DFT results

crystal & symmetry & theory & ΔE_f [eV atom⁻¹] \\
\hline
tetragonal CsKGa2S4 & I422, #97 & r2SCAN & -1.2 \\